Relaxed structures from a DFT study of these cases:
- N on Si's site with added H near the interface of HfO2 on Si(001)
- N on Si's site near the interface of HfO2 on Si(001)

They can include metastable forms and reference structures, such as a clean host or a free molecule. Learned potentials proposed many of the starting structures, and made any amorphous part.

A periodic cell (H4Hf39NO90Si103, charge -1), relaxed in r2SCAN:
237
Lattice="10.8885 0 0 0 10.8885 0 -0.3885 -0.5417 31.6355" pbc="T T T"
O 6.573 9.644 0.023
O 1.415 9.41 0.145
O 1.248 4.2 0.283
Si 7.693 8.43 0.406
Si 0.208 10.5 0.396
Si 5.484 10.805 0.52
Si 2.437 3.096 0.563
Si 5.887 4.995 0.724
Si 0.018 5.226 0.65
Si 2.468 8.277 0.695
Si 7.517 3.213 0.765
Si 1.265 1.345 1.693
Si 9.394 9.506 1.722
Si 6.637 1.402 1.942
Si 4.034 4.13 1.933
Si 6.741 6.83 1.899
Si 3.998 9.563 1.896
Si 9.361 4.072 1.957
Si 1.196 6.797 1.96
Si 8.103 0.02 3.163
Si 2.601 0.06 3.194
Si 10.778 2.644 3.174
Si 5.337 8.169 3.243
Si 10.697 8.189 3.228
Si 5.281 2.721 3.337
Si 2.644 5.484 3.269
Si 8.1 5.521 3.316
Si 1.253 4.062 4.545
Si 9.425 1.35 4.592
Si 6.69 4.129 4.627
Si 3.965 6.848 4.637
Si 1.215 9.568 4.554
Si 6.723 9.558 4.551
Si 3.922 1.365 4.652
Si 9.435 6.849 4.678
Si 5.343 0.005 5.94
Si -0.072 5.441 5.946
Si 2.578 8.209 5.949
Si 10.763 0.01 5.971
Si 2.578 2.744 5.983
Si 8.071 2.74 5.953
Si 5.324 5.485 5.998
Si 8.043 8.219 5.971
Si 1.219 1.382 7.334
Si 6.69 1.378 7.316
Si 3.956 4.105 7.341
Si 9.45 4.101 7.315
Si 1.252 6.815 7.333
Si 6.686 6.877 7.339
Si 3.961 9.553 7.302
Si 9.398 9.551 7.351
Si 8.079 5.492 8.63
Si 2.594 0.016 8.657
Si 8.036 0.028 8.711
Si 5.323 2.732 8.686
Si -0.094 2.753 8.72
Si 2.611 5.466 8.716
Si 5.311 8.233 8.705
Si 10.759 8.172 8.69
Si 3.927 1.361 10.038
Si 6.722 4.143 9.97
Si 1.245 9.54 10.029
Si 9.41 1.393 10.054
Si 1.292 4.084 10.12
Si 3.974 6.845 10.052
Si 9.406 6.811 10.063
Si 6.637 9.61 10.112
Si -0.093 0.035 11.386
Si 8.048 2.801 11.359
Si -0.106 5.447 11.432
Si 5.36 5.461 11.352
Si 2.605 8.195 11.401
Si 7.98 8.157 11.391
Si 5.257 0.113 11.506
Si 2.68 2.709 11.509
Si 9.33 9.59 12.634
Si 1.252 1.346 12.843
Si 6.474 1.772 12.752
Si 4.27 3.974 12.801
Si 9.4 4.099 12.795
Si 1.323 6.763 12.754
Si 6.665 6.763 12.804
Si 3.897 9.545 12.832
N 5.629 3.126 13.611
Si 7.882 0.195 13.837
Si 10.67 8.127 13.954
Si 2.781 5.32 14.117
Si 5.231 8.092 14.137
Si -0.115 2.743 14.178
Si 7.951 5.318 14.204
Si 2.556 -0.017 14.276
Si 6.668 9.621 15.146
Si 6.312 3.767 15.187
Si 9.236 1.35 15.336
Si 9.451 6.71 15.392
Si 1.096 9.402 15.412
Si 1.369 4.052 15.52
Si 3.926 1.223 15.695
Si 3.933 6.727 15.655
Si 8.122 8.333 16.373
Si 10.315 10.587 16.546
Si 7.467 2.257 16.612
Si 1.97 7.613 16.647
Si 0.353 5.836 16.686
Si 5.493 -0.072 16.777
Si 2.909 2.867 16.924
Si 5.107 5.077 16.991
O 9.167 9.466 17.183
O 6.983 7.631 17.261
O 6.618 1.03 17.362
O 4.006 3.966 17.626
H 7.945 3.164 17.699
O 10.569 0.393 18.023
O 5.05 9.781 18.012
H 2.132 8.038 18.056
O -0.009 5.378 18.199
O 2.341 2.387 18.407
O 5.839 5.609 18.375
Hf 5.957 7.948 18.935
Hf 9.185 10.194 19.283
Hf 0.964 1.346 19.448
O 7.668 8.946 19.379
O 3.893 7.819 19.542
O 1.641 10.245 19.541
Hf 3.653 9.938 19.687
O 10.538 2.79 19.766
O 8.572 6.117 19.816
O 8.05 0.864 19.857
O 4.265 1.009 19.917
Hf 10.097 4.816 19.922
O 5.911 2.949 20.008
Hf 3.86 3.134 20.104
Hf 6.785 4.907 20.341
O 10.062 8.707 20.294
O 2.416 4.526 20.475
O 8.461 3.738 20.586
O 5.439 9.698 20.64
Hf 6.2 0.886 20.733
O 6.477 7.061 20.655
O 10.445 0.334 20.776
O 4.767 5.025 20.949
O 2.026 1.916 21.076
Hf 3.307 6.573 21.095
Hf 8.322 7.792 21.123
Hf 9.175 1.983 21.337
O 0.29 5.234 21.528
Hf 0.821 9.54 21.457
O 1.48 7.605 21.551
O 2.918 10.029 21.632
O 7.582 9.87 21.871
O 7.283 1.922 22.139
O 3.981 2.87 22.188
Hf 1.63 3.77 22.264
O 4.4 7.618 22.292
O 6.849 4.941 22.421
O 9.093 6.327 22.401
O -0.267 2.787 22.544
O 5.217 0.48 22.624
Hf 3.173 0.861 22.697
Hf 5.646 9.092 22.717
O 3.013 5.397 22.906
O 10.154 8.706 22.851
Hf 0.119 6.728 22.971
Hf 4.991 4.488 23.154
O 7.352 7.927 23.207
O 1.025 -0.298 23.261
O 9.165 0.737 23.395
O 2.001 2.217 23.672
Hf 8.58 9.715 23.678
Hf 6.767 1.468 24.045
O 0.832 5.007 24.034
Hf 7.774 5.975 23.975
Hf 0.167 1.443 24.066
O 5.997 3.234 24.324
O 1.613 7.687 24.321
O 6.61 10.333 24.424
O 3.275 -0.271 24.462
O 5.669 5.956 24.484
O 4.918 8.55 24.73
O 9.898 6.625 24.817
Hf 2.595 5.942 24.912
O 3.627 4.181 25.075
O 8.502 4.393 25.175
Hf 1.621 9.553 25.2
O 0.198 2.826 25.52
O 5.101 1.342 25.566
O 7.958 1.493 25.744
Hf 10.466 4.771 25.736
O 8.811 9.586 25.677
O 0.702 0.374 25.782
O 7.602 7.005 25.819
Hf 4.785 10.262 25.834
Hf 5.626 7.225 26.074
Hf 4.317 2.956 26.42
O 1.368 5.596 26.506
O 3.617 6.774 26.48
Hf 9.369 7.747 26.534
O 0.309 8.684 26.69
O 3.042 9.427 26.723
Hf 7.741 3.276 26.813
O 5.88 4.171 26.868
O 6.191 9.181 27.023
Hf 7.97 -0.136 27.269
Hf 0.43 1.801 27.34
O 2.445 2.666 27.348
O 9.721 3.355 27.334
O 9.858 5.966 27.487
O 9.785 0.457 27.848
O 4.446 0.321 27.911
O 7.081 1.707 28
Hf 2.24 6.596 28.07
O 6.038 6.738 28.12
O 8.861 8.861 28.196
O 1.395 0.182 28.527
O 4.684 2.943 28.748
O 7.778 4.334 28.712
O 3.606 5.269 28.701
Hf -0.119 9.686 28.671
Hf 3.068 9.875 28.675
Hf 5.795 4.878 28.86
O 1.613 8.402 28.939
Hf 10.013 4.594 29.005
O 6.931 -0.439 29.137
O 0.461 2.934 29.091
Hf 2.435 3.589 29.166
O 1.128 5.322 29.161
Hf 6.384 8.489 29.169
Hf 5.598 1.153 29.253
O 4.425 8.594 29.359
O 7.509 7.405 30.508
O 10.217 10.209 30.513
O 2.759 2.417 30.743
O 4.62 0.163 30.794
O 5.397 4.859 30.793
H 7.343 2.299 30.935
O 9.773 5.1 30.914
H 2.726 7.045 31.179

A periodic cell (H4Hf39NO90Si103, charge -1), relaxed in r2SCAN:
237
Lattice="10.8885 0 0 0 10.8885 0 -0.3885 -0.5417 31.6355" pbc="T T T"
O 1.278 9.302 0.16
O 1.149 4.108 0.28
Si 7.602 8.361 0.39
Si 0.132 10.459 0.391
Si 5.323 10.689 0.417
Si 2.381 3.055 0.54
Si 10.839 5.167 0.649
Si 5.795 4.955 0.724
Si 2.351 8.189 0.701
Si 7.401 3.153 0.751
Si 1.203 1.291 1.679
Si 9.287 9.464 1.694
Si 6.481 1.311 1.852
Si 9.263 4.011 1.926
Si 3.936 4.087 1.937
Si 6.652 6.775 1.904
Si 3.885 9.484 1.879
Si 1.098 6.719 1.986
Si 7.961 -0.045 3.12
Si 10.681 2.58 3.147
Si 2.503 -0.01 3.187
Si 5.232 8.102 3.236
Si 10.577 8.128 3.212
Si 5.16 2.628 3.301
Si 2.54 5.411 3.29
Si 8.002 5.446 3.308
Si 9.3 1.285 4.548
Si 1.138 3.988 4.55
Si 1.105 9.5 4.535
Si 6.611 9.492 4.545
Si 6.574 4.036 4.589
Si 3.861 6.781 4.638
Si 3.811 1.286 4.658
Si 9.327 6.783 4.674
Si 10.635 -0.061 5.936
Si 7.948 2.663 5.927
Si 2.462 8.138 5.937
Si 5.228 -0.079 5.951
Si 2.452 2.663 5.989
Si 5.21 5.386 5.972
Si 10.703 5.372 5.951
Si 7.925 8.144 5.971
Si 1.068 1.305 7.33
Si 6.577 1.305 7.311
Si 3.836 4.028 7.339
Si 9.306 4.03 7.296
Si 1.145 6.751 7.333
Si 6.57 6.766 7.316
Si 3.845 9.451 7.313
Si 9.29 9.486 7.34
Si 2.466 -0.063 8.633
Si 7.96 5.415 8.643
Si 7.917 -0.051 8.705
Si 5.212 2.662 8.684
Si 10.604 2.672 8.711
Si 2.487 5.389 8.72
Si 5.18 8.067 8.699
Si 10.647 8.107 8.689
Si 3.799 1.283 10.004
Si 6.602 4.071 9.997
Si 6.538 9.447 10.04
Si 1.135 9.476 10.03
Si 9.224 1.337 10.102
Si 1.094 4.03 10.069
Si 3.866 6.695 10.124
Si 9.295 6.747 10.067
Si 5.138 -0.085 11.364
Si 10.668 -0.018 11.373
Si 2.472 2.65 11.394
Si 2.49 8.113 11.406
Si 7.875 8.071 11.409
Si 7.843 2.739 11.465
Si 5.256 5.292 11.48
Si 10.642 5.388 11.46
Si 9.238 9.534 12.635
Si 6.209 1.506 12.699
Si 1.132 1.313 12.801
Si 4.015 3.725 12.811
Si 1.219 6.706 12.778
Si 3.806 9.473 12.807
Si 9.262 4.063 12.864
Si 6.572 6.693 12.861
N 4.854 2.315 13.564
Si 7.81 0.167 13.818
Si 10.661 8.182 13.99
Si 2.736 5.297 14.131
Si 2.578 0.074 14.206
Si -0.163 2.736 14.186
Si 5.167 8.085 14.162
Si 7.904 5.353 14.322
Si 4.216 1.685 15.169
Si 6.614 9.628 15.166
Si 9.156 1.376 15.302
Si 9.409 6.799 15.439
Si 1.135 9.495 15.418
Si 1.293 4.111 15.549
Si 6.486 4.042 15.706
Si 3.923 6.699 15.683
Si 8.058 8.398 16.446
Si 10.293 -0.239 16.508
Si 5.502 0.222 16.589
Si 1.97 7.657 16.629
Si 0.317 5.919 16.7
Si 7.657 2.387 16.832
Si 3.031 3.05 16.809
Si 5.207 5.242 17.206
O 9.158 9.531 17.187
O 6.638 1.156 17.366
O 6.88 7.802 17.366
O 4.043 4.071 17.736
O 4.617 10.316 17.724
O 10.593 0.467 17.975
H 8.432 2.786 18.035
H 2.141 8.051 18.049
O 2.454 2.184 18.097
O 0.025 5.473 18.233
O 5.772 5.817 18.661
Hf 6.043 7.966 19.171
Hf 9.286 10.237 19.273
Hf 1.056 1.425 19.351
O 7.821 8.939 19.448
O 3.954 7.944 19.546
O 1.7 10.327 19.48
Hf 3.713 10.068 19.555
O 10.633 2.861 19.737
O 8.136 0.886 19.88
Hf 10.16 4.871 19.945
O 8.615 6.168 19.856
O 4.344 1.12 20.024
O 6.035 3.041 20.024
Hf 4.002 3.224 20.135
O 10.212 8.755 20.254
O 5.563 9.768 20.446
O 2.541 4.607 20.452
Hf 6.897 4.971 20.473
O 8.56 3.779 20.648
O 10.552 0.398 20.74
Hf 6.288 0.938 20.737
O 6.605 7.152 20.879
O 2.119 2.035 20.986
O 4.871 5.091 21.073
Hf 3.362 6.645 21.103
Hf 8.511 7.879 21.197
Hf 9.271 2.012 21.348
Hf 0.919 9.603 21.421
O 0.402 5.282 21.523
O 1.562 7.656 21.563
O 2.973 10.111 21.559
O 7.657 9.876 21.893
O 7.366 1.947 22.17
O 4.083 2.912 22.208
Hf 1.723 3.809 22.239
O 4.437 7.724 22.288
O 9.187 6.314 22.422
O -0.166 2.829 22.532
O 6.953 4.907 22.52
O 5.312 0.449 22.601
Hf 3.28 0.885 22.643
Hf 5.771 9.1 22.73
O 10.175 8.707 22.78
O 3.073 5.468 22.912
Hf 0.211 6.76 22.983
Hf 5.045 4.536 23.204
O 1.073 -0.292 23.26
O 7.488 7.97 23.3
O 9.272 0.779 23.383
O 2.095 2.234 23.624
Hf 8.669 9.767 23.716
Hf 7.882 6.007 24.017
Hf 0.269 1.48 24.055
Hf 6.836 1.498 24.077
O 0.91 5.043 24.051
O 1.67 7.733 24.327
O 3.359 -0.258 24.424
O 5.992 3.237 24.407
O 6.722 10.372 24.423
O 5.766 5.997 24.503
O 5.042 8.585 24.719
O 9.984 6.658 24.835
Hf 2.657 6.004 24.934
O 3.691 4.246 25.064
O 8.592 4.414 25.217
Hf 1.705 9.595 25.215
O 0.302 2.862 25.517
O 5.172 1.326 25.582
O 8.894 9.608 25.703
O 0.787 0.414 25.777
O 8.035 1.516 25.759
Hf 10.567 4.804 25.756
O 7.701 7.013 25.868
Hf 4.823 10.269 25.852
Hf 5.727 7.254 26.088
Hf 4.433 2.999 26.364
O 1.461 5.666 26.543
O 3.708 6.843 26.474
Hf 9.464 7.766 26.565
O 0.388 8.728 26.704
O 3.095 9.503 26.747
Hf 7.85 3.281 26.849
O 5.984 4.172 26.899
O 6.26 9.186 27.04
Hf 8.049 -0.151 27.309
Hf 0.529 1.826 27.336
O 2.566 2.688 27.323
O 9.829 3.38 27.348
O 9.951 5.99 27.512
O 9.864 0.496 27.842
O 4.546 0.31 27.925
O 7.144 1.684 28.022
Hf 2.398 6.67 28.114
O 6.154 6.715 28.11
O 8.948 8.896 28.209
O 1.477 0.223 28.538
O 7.871 4.31 28.741
O 3.732 5.275 28.653
Hf -0.031 9.722 28.678
O 4.778 2.935 28.783
Hf 3.157 9.934 28.774
Hf 5.902 4.872 28.888
Hf 10.156 4.622 29.014
O 1.671 8.463 28.982
O 0.589 2.972 29.074
Hf 2.566 3.608 29.142
O 6.968 -0.472 29.191
O 1.264 5.362 29.183
O 4.376 8.401 29.203
Hf 6.361 8.46 29.172
Hf 5.677 1.148 29.271
O 7.465 7.337 30.499
O 10.224 10.243 30.502
O 4.422 -0.062 30.619
O 2.779 2.434 30.752
O 5.362 4.848 30.8
H 7.222 2.269 30.904
O 9.785 5.113 30.9
H 2.62 6.964 31.186
O 6.051 8.995 31.578

A periodic cell (H4Hf39NO90Si103, net moment 1 μB), relaxed in r2SCAN:
237
Lattice="10.8885 0 0 0 10.8885 0 -0.3885 -0.5417 31.6355" pbc="T T T"
O 1.367 9.387 0.158
O 1.218 4.184 0.283
Si 7.66 8.415 0.394
Si 0.179 10.499 0.397
Si 5.391 10.747 0.447
Si 2.422 3.097 0.556
Si -0.005 5.216 0.649
Si 7.472 3.206 0.743
Si 5.854 4.998 0.719
Si 2.42 8.251 0.696
Si 1.246 1.341 1.683
Si 9.351 9.507 1.707
Si 6.559 1.376 1.866
Si 4.002 4.135 1.933
Si 9.324 4.058 1.936
Si 6.713 6.823 1.897
Si 3.951 9.536 1.889
Si 1.156 6.781 1.969
Si 8.041 0.02 3.124
Si 2.57 0.05 3.184
Si 10.747 2.636 3.156
Si 5.306 8.158 3.235
Si 10.654 8.187 3.217
Si 5.246 2.703 3.308
Si 2.611 5.478 3.273
Si 8.073 5.508 3.303
Si 1.218 4.051 4.536
Si 1.18 9.561 4.54
Si 6.687 9.555 4.535
Si 9.379 1.343 4.559
Si 3.892 1.355 4.639
Si 6.66 4.113 4.604
Si 3.935 6.843 4.632
Si 9.402 6.84 4.667
Si 5.311 -0.002 5.93
Si 10.721 0.006 5.945
Si 8.042 2.734 5.935
Si 10.787 5.436 5.935
Si 2.547 8.206 5.937
Si 2.545 2.734 5.969
Si 5.297 5.473 5.979
Si 8.009 8.215 5.955
Si 1.179 1.374 7.318
Si 6.661 1.375 7.298
Si 3.927 4.096 7.321
Si 9.419 4.096 7.301
Si 1.225 6.81 7.318
Si 6.657 6.87 7.323
Si 3.931 9.545 7.295
Si 9.368 9.547 7.332
Si 2.564 0.014 8.641
Si 8.053 5.491 8.616
Si 8.007 0.026 8.691
Si 5.298 2.73 8.668
Si 10.76 2.749 8.71
Si 2.587 5.458 8.696
Si 5.282 8.22 8.697
Si 10.732 8.171 8.669
Si 3.902 1.362 10.019
Si 9.367 1.392 10.044
Si 6.695 4.143 9.955
Si 3.95 6.822 10.046
Si 9.384 6.812 10.044
Si 1.218 9.537 10.011
Si 1.269 4.082 10.1
Si 6.615 9.607 10.093
Si -0.125 0.035 11.362
Si 8.011 2.81 11.357
Si -0.121 5.45 11.409
Si 5.341 5.443 11.36
Si 2.58 8.186 11.377
Si 7.963 8.162 11.371
Si 5.236 0.117 11.484
Si 2.661 2.711 11.49
Si 9.312 9.59 12.621
Si 1.303 6.763 12.74
Si 1.213 1.36 12.808
Si 6.445 1.767 12.762
Si 4.24 3.957 12.818
Si 9.389 4.106 12.772
Si 6.648 6.775 12.786
Si 3.893 9.527 12.793
N 5.539 3.05 13.712
Si 7.88 0.204 13.829
Si 10.653 8.128 13.947
Si 2.766 5.338 14.108
Si 5.219 8.101 14.128
Si 2.494 -0.062 14.189
Si -0.138 2.75 14.164
Si 7.962 5.35 14.168
Si 6.67 9.622 15.131
Si 6.358 3.831 15.173
Si 9.232 1.354 15.335
Si 9.44 6.727 15.403
Si 1.073 9.394 15.418
Si 1.326 4.083 15.499
Si 3.923 6.746 15.642
Si 3.752 1.088 15.778
Si 8.111 8.346 16.389
Si 7.486 2.297 16.603
Si 10.308 10.598 16.557
Si 0.338 5.854 16.703
Si 1.968 7.62 16.655
Si 5.514 -0.087 16.773
Si 2.862 2.934 16.911
Si 5.121 5.12 16.97
O 9.159 9.479 17.185
O 6.562 1.095 17.299
O 6.962 7.646 17.259
O 4.008 3.987 17.522
H 7.961 3.181 17.707
O 10.582 0.393 18.029
O 5.046 9.8 18.002
H 2.14 8.059 18.058
O -0.004 5.376 18.209
O 2.343 2.371 18.362
O 5.826 5.617 18.371
Hf 5.966 7.949 18.965
Hf 9.205 10.193 19.304
O 7.691 8.939 19.377
Hf 0.983 1.352 19.468
O 3.907 7.822 19.547
O 1.659 10.25 19.549
Hf 3.666 9.938 19.717
O 10.559 2.793 19.772
O 8.584 6.108 19.822
O 8.064 0.867 19.851
O 4.298 1.005 19.909
Hf 10.115 4.817 19.949
O 5.94 2.948 20.019
Hf 3.9 3.123 20.176
O 10.083 8.705 20.311
Hf 6.811 4.899 20.371
O 2.448 4.519 20.483
O 8.488 3.736 20.616
O 5.47 9.684 20.636
O 6.495 7.05 20.662
O 10.465 0.338 20.78
Hf 6.226 0.866 20.752
O 4.794 5.017 20.978
O 2.063 1.92 21.079
Hf 3.33 6.574 21.116
Hf 8.341 7.794 21.137
Hf 9.195 1.977 21.361
O 0.322 5.243 21.539
Hf 0.842 9.543 21.479
O 1.51 7.611 21.563
O 2.944 10.024 21.644
O 7.617 9.873 21.864
O 7.3 1.909 22.157
O 4.019 2.857 22.22
Hf 1.649 3.78 22.285
O 4.428 7.621 22.304
O 6.882 4.936 22.44
O 9.127 6.334 22.405
O -0.244 2.792 22.55
O 5.23 0.457 22.632
Hf 3.182 0.844 22.738
Hf 5.674 9.095 22.741
O 3.037 5.402 22.918
O 10.195 8.718 22.868
Hf 0.151 6.739 22.989
Hf 5.019 4.498 23.186
O 7.384 7.931 23.203
O 1.068 -0.267 23.257
O 9.201 0.74 23.394
O 2.024 2.232 23.684
Hf 8.609 9.722 23.692
O 0.861 5.015 24.048
Hf 7.818 5.979 23.99
Hf 0.191 1.452 24.085
Hf 6.787 1.464 24.071
O 1.642 7.702 24.336
O 6.01 3.232 24.353
O 6.657 10.329 24.419
O 3.296 -0.271 24.489
O 5.713 5.964 24.495
O 4.948 8.565 24.744
O 9.931 6.632 24.827
Hf 2.621 5.959 24.934
O 3.662 4.202 25.084
O 8.537 4.4 25.194
Hf 1.654 9.553 25.254
O 0.236 2.836 25.535
O 5.127 1.33 25.575
O 8.858 9.598 25.688
O 0.723 0.377 25.793
O 7.99 1.495 25.753
Hf 10.505 4.783 25.757
O 7.642 7.029 25.811
Hf 4.79 10.261 25.878
Hf 5.667 7.233 26.081
Hf 4.36 2.966 26.417
O 1.404 5.629 26.529
O 3.655 6.801 26.482
Hf 9.402 7.756 26.553
O 0.347 8.682 26.723
Hf 7.784 3.274 26.831
O 3.059 9.461 26.777
O 5.922 4.168 26.88
O 6.23 9.186 27.033
Hf 8.007 -0.144 27.291
O 9.761 3.365 27.349
Hf 0.47 1.808 27.358
O 2.492 2.677 27.351
O 9.883 5.974 27.497
O 4.488 0.321 27.925
O 9.817 0.473 27.859
O 7.096 1.694 28.005
Hf 2.307 6.642 28.097
O 6.111 6.724 28.105
O 8.891 8.876 28.204
O 1.429 0.201 28.547
O 7.814 4.319 28.729
O 3.657 5.279 28.684
Hf -0.075 9.701 28.687
O 4.724 2.943 28.765
Hf 3.122 9.909 28.782
Hf 5.841 4.878 28.869
Hf 10.066 4.611 29.014
O 1.646 8.44 28.987
O 0.511 2.958 29.095
O 6.943 -0.448 29.169
Hf 2.484 3.611 29.163
O 1.179 5.352 29.17
Hf 6.39 8.474 29.167
Hf 5.632 1.156 29.267
O 4.415 8.479 29.276
O 7.508 7.385 30.505
O 10.213 10.232 30.514
O 4.469 0.012 30.672
O 2.78 2.439 30.752
O 5.383 4.877 30.794
H 7.297 2.314 30.903
O 9.776 5.12 30.911
H 2.684 7.023 31.181
O 6.122 9.059 31.61

A periodic cell (H4Hf39NO90Si103, net moment 1 μB), relaxed in r2SCAN:
237
Lattice="10.8885 0 0 0 10.8885 0 -0.3885 -0.5417 31.6355" pbc="T T T"
O 1.344 9.34 0.158
O 1.205 4.138 0.28
Si 7.647 8.374 0.385
Si 0.173 10.47 0.396
Si 5.372 10.705 0.428
Si 2.422 3.065 0.544
Si 7.459 3.169 0.738
Si 5.841 4.963 0.723
Si -0.007 5.18 0.652
Si 2.405 8.212 0.692
Si 1.247 1.305 1.68
Si 9.338 9.469 1.697
Si 6.549 1.328 1.846
Si 9.315 4.019 1.928
Si 3.99 4.094 1.938
Si 6.704 6.786 1.899
Si 3.94 9.495 1.882
Si 1.151 6.739 1.973
Si 8.025 -0.027 3.118
Si 2.562 0.008 3.182
Si 10.738 2.596 3.15
Si 5.291 8.117 3.234
Si 10.64 8.143 3.211
Si 5.236 2.643 3.296
Si 2.597 5.435 3.28
Si 8.061 5.463 3.301
Si 1.201 4.009 4.542
Si 1.17 9.515 4.533
Si 6.674 9.508 4.537
Si 3.887 1.301 4.641
Si 9.366 1.298 4.55
Si 6.647 4.052 4.589
Si 3.921 6.799 4.634
Si 9.392 6.794 4.666
Si 5.298 -0.061 5.943
Si 10.711 -0.04 5.934
Si 8.028 2.683 5.932
Si 10.767 5.391 5.948
Si 2.53 8.162 5.941
Si 2.54 2.69 5.962
Si 5.277 5.403 5.96
Si 7.992 8.16 5.955
Si 1.18 1.327 7.299
Si 6.643 1.33 7.3
Si 9.398 4.041 7.311
Si 3.905 4.053 7.333
Si 1.21 6.768 7.329
Si 6.639 6.78 7.298
Si 3.921 9.477 7.316
Si 9.357 9.5 7.319
Si 2.556 -0.022 8.641
Si 8.017 5.425 8.632
Si 7.994 -0.028 8.675
Si 5.279 2.686 8.677
Si 10.771 2.701 8.695
Si 2.563 5.416 8.72
Si 5.255 8.079 8.685
Si 10.712 8.13 8.673
Si 3.884 1.331 10.033
Si 9.381 1.342 10.007
Si 6.65 4.093 9.998
Si 9.359 6.755 10.036
Si 1.212 9.501 10.001
Si 6.614 9.467 10.007
Si 1.243 4.047 10.124
Si 3.931 6.725 10.124
Si 5.217 -0.071 11.344
Si 8.043 2.767 11.314
Si -0.137 -0.009 11.353
Si 10.718 5.418 11.434
Si 7.949 8.094 11.373
Si 2.548 8.158 11.396
Si 2.64 2.689 11.525
Si 5.298 5.317 11.498
Si 6.645 1.355 12.481
Si 9.359 9.486 12.608
Si 1.163 1.357 12.792
Si 9.322 4.087 12.806
Si 1.225 6.784 12.76
Si 6.591 6.768 12.813
Si 3.859 9.524 12.8
Si 4.051 3.946 13.043
Si 7.972 0.06 13.787
Si 10.673 8.157 14.011
Si 2.634 5.442 14.146
Si 2.591 0.118 14.179
Si -0.156 2.769 14.175
Si 7.857 5.335 14.2
Si 5.175 8.118 14.16
N 4.892 3.101 14.419
Si 6.602 9.683 15.134
Si 9.18 1.377 15.28
Si 4.054 1.739 15.36
Si 6.208 3.924 15.41
Si 1.122 9.531 15.441
Si 1.232 4.175 15.546
Si 9.333 6.781 15.451
Si 3.861 6.793 15.695
Si 8.006 8.428 16.429
Si 10.268 -0.223 16.542
Si 5.44 0.206 16.604
Si 7.513 2.364 16.628
Si 0.253 5.949 16.739
Si 1.909 7.703 16.687
Si 2.848 3.062 16.899
Si 5.077 5.233 17.123
O 9.133 9.528 17.177
O 6.605 1.154 17.329
O 6.826 7.804 17.321
H 8.128 3.18 17.714
O 3.927 4.111 17.675
O 4.612 10.245 17.73
O 10.541 0.463 18.013
H 2.077 8.095 18.104
O 2.335 2.277 18.237
O -0.015 5.46 18.256
O 5.79 5.74 18.517
Hf 5.987 7.958 19.133
Hf 9.223 10.225 19.295
Hf 0.976 1.401 19.439
O 7.759 8.924 19.42
O 3.911 7.899 19.532
O 1.64 10.301 19.503
Hf 3.656 10.034 19.582
O 10.555 2.841 19.763
O 8.57 6.141 19.842
O 8.075 0.887 19.866
O 4.284 1.087 19.993
O 5.967 3.006 20.013
Hf 10.11 4.854 19.975
Hf 3.929 3.188 20.177
O 10.141 8.736 20.274
Hf 6.838 4.938 20.443
O 5.512 9.739 20.439
O 2.471 4.571 20.479
Hf 6.227 0.917 20.737
O 8.498 3.763 20.658
O 10.476 0.372 20.773
O 6.542 7.102 20.807
O 2.059 1.992 21.047
O 4.813 5.067 21.029
Hf 3.318 6.622 21.113
Hf 8.436 7.848 21.187
Hf 9.203 1.996 21.375
Hf 0.867 9.574 21.444
O 0.349 5.268 21.548
O 1.517 7.636 21.565
O 2.936 10.076 21.571
O 7.608 9.862 21.874
O 7.299 1.928 22.172
O 4.038 2.887 22.222
Hf 1.667 3.8 22.281
O 4.409 7.7 22.281
O 9.141 6.312 22.415
O -0.226 2.817 22.549
O 6.897 4.912 22.495
O 5.248 0.424 22.595
Hf 3.209 0.852 22.683
Hf 5.711 9.102 22.743
O 10.15 8.705 22.803
O 3.043 5.454 22.918
Hf 0.165 6.752 22.997
Hf 5.01 4.524 23.207
O 1.055 -0.282 23.255
O 7.431 7.953 23.266
O 9.217 0.764 23.384
O 2.045 2.228 23.657
Hf 8.62 9.749 23.711
Hf 7.837 5.992 24.013
Hf 0.216 1.467 24.074
Hf 6.796 1.487 24.09
O 0.877 5.031 24.057
O 1.637 7.725 24.33
O 3.319 -0.272 24.448
O 5.961 3.233 24.401
O 6.68 10.358 24.416
O 5.729 5.986 24.503
O 4.997 8.576 24.726
O 9.945 6.647 24.834
Hf 2.627 5.995 24.942
O 3.659 4.237 25.071
O 8.557 4.406 25.21
Hf 1.669 9.578 25.24
O 0.261 2.851 25.527
O 5.14 1.319 25.584
O 8.867 9.604 25.695
O 0.745 0.397 25.784
O 8.005 1.512 25.756
Hf 10.529 4.795 25.763
O 7.664 7.017 25.849
Hf 4.792 10.262 25.871
Hf 5.692 7.247 26.094
Hf 4.402 2.993 26.378
O 1.425 5.657 26.542
O 3.674 6.832 26.481
Hf 9.425 7.761 26.567
O 0.358 8.708 26.716
O 3.067 9.488 26.765
Hf 7.818 3.281 26.855
O 5.956 4.179 26.89
O 6.235 9.186 27.036
Hf 8.024 -0.145 27.307
Hf 0.501 1.82 27.35
O 2.532 2.686 27.33
O 9.798 3.377 27.354
O 9.912 5.984 27.511
O 4.513 0.311 27.931
O 9.837 0.489 27.852
O 7.118 1.689 28.016
Hf 2.352 6.659 28.115
O 6.13 6.721 28.112
O 8.912 8.892 28.209
O 1.451 0.214 28.542
O 7.842 4.314 28.742
O 3.697 5.278 28.67
Hf -0.055 9.715 28.682
O 4.752 2.94 28.765
Hf 3.138 9.923 28.789
Hf 5.871 4.876 28.883
Hf 10.117 4.618 29.021
O 1.655 8.454 28.985
O 0.556 2.965 29.086
Hf 2.532 3.607 29.149
O 6.951 -0.459 29.18
O 1.224 5.357 29.181
O 4.39 8.434 29.238
Hf 6.373 8.466 29.176
Hf 5.649 1.153 29.271
O 7.497 7.349 30.493
O 10.228 10.231 30.512
O 4.447 -0.037 30.645
O 2.796 2.428 30.746
O 5.373 4.853 30.801
H 7.28 2.287 30.893
O 9.791 5.108 30.914
H 2.671 6.992 31.173
O 6.098 9.011 31.581
